First-principles data

CaLa3Rh8 (space group R3m, no. 160) | r²SCAN | cell volume per atom: 18.4 Å³/atom
CaGeSiO5 (space group C2/c, no. 15) | r²SCAN | cell volume per atom: 10.8 Å³/atom
Cd2FePuO6 (space group R-3, no. 148) | r²SCAN+U | cell volume per atom: 12.8 Å³/atom
KTl3(SeO3)2 (space group C2/m) | r²SCAN | cell volume per atom: 19.8 Å³/atom
PaFe2B6 (space group Immm, no. 71) | r²SCAN | cell volume per atom: 8.9 Å³/atom
Zn2CrWO6 (space group P21/c, no. 14) | r²SCAN+U | cell volume per atom: 10.2 Å³/atom
Ti3MoAu (space group Cmcm) | r²SCAN | cell volume per atom: 16.1 Å³/atom
Rb2AgNp3O12 (space group R-3m, no. 166) | r²SCAN | cell volume per atom: 17.6 Å³/atom
CaFe4Sn6 (space group Fmm2, no. 42) | r²SCAN | cell volume per atom: 20.4 Å³/atom
NaOsTeO6 (space group P312, no. 149) | r²SCAN | cell volume per atom: 13.2 Å³/atom
Al8Ge (space group I4/mmm, no. 139) | r²SCAN | cell volume per atom: 16.1 Å³/atom
NdNi9In2 (space group P4/mbm, no. 127) | r²SCAN | cell volume per atom: 13.6 Å³/atom
MnCr2AsO8 (space group Cmmm, no. 65) | r²SCAN+U | cell volume per atom: 9.4 Å³/atom
CaSc3Se4 (space group Cmmm, no. 65) | r²SCAN | cell volume per atom: 21.5 Å³/atom
K2CdTl3 (space group Cm) | r²SCAN | cell volume per atom: 33.6 Å³/atom
MoCo2Ru (space group P4/mmm) | r²SCAN | cell volume per atom: 12.5 Å³/atom